DFT results

Ru(10-15) slab with adsorbed atomic O | rev-vdW-DF2 | Bader net charge Q_ads: -0.82 e | ΔΦ_ads at an area of 1.35 nm² per adsorbate: 0.20 eV | highest harmonic vibrational frequency of the adsorbate: 553 cm-1